Calculated properties

At the DFT-LDA level, Y<sub>4</sub>SeO<sub>2</sub> (R-3m) (remark: doubtful: it includes the strain energy of another functional's geometry) shows a heat of formation of -2.32 eV per atom. According to HSE06+D3(BJ), P<sub>2</sub>S<sub>2</sub>Se (R-3m) has a heat of formation of 0.07 eV per atom. According to DFT (PBEsol), Ta3CoNi2Si3 (P3m1) has a heat of formation of -0.24 eV per atom. At the hybrid DFT (HSE06) level, Y<sub>2</sub>PdAu<sub>3</sub>Ga<sub>4</sub> (P-4m2) shows a heat of formation of -0.74 eV per atom. At the DFT-LDA level, ScHf<sub>3</sub>Co<sub>8</sub> (R3m) (remark: doubtful: it includes the strain energy of another functional's geometry) shows a heat of formation of -0.46 eV per atom. According to hybrid DFT (HSE06), Cd4S3Se (Pmc21) has a heat of formation of -0.75 eV per atom. At the BEEF-vdW level, Cs<sub>3</sub>SbO<sub>4</sub> (Imm2) shows a heat of formation of -1.63 eV per atom. According to DFT-LDA, NiPdSi<sub>2</sub> (P4mm) has a heat of formation of -0.53 eV per atom. At the hybrid DFT (HSE06) level, Mg<sub>3</sub>Cd<sub>2</sub>ZnS<sub>6</sub> (P-4m2) shows a heat of formation of -1.17 eV per atom. At the DFT (r2SCAN) level, Cs<sub>2</sub>NiBrCl<sub>5</sub> (I4mm) shows a heat of formation of -1.40 eV per atom. According to DFT (PBEsol), Ba<sub>2</sub>GaSnAs (P2<sub>1</sub>/m) has a heat of formation of -0.77 eV per atom. According to MS1, C<sub>6</sub>H<sub>12</sub>N<sub>4</sub>O<sub>8</sub>Ge (P-1) (remark: doubtful: it includes the strain energy of another functional's geometry) has a heat of formation of -0.32 eV per atom.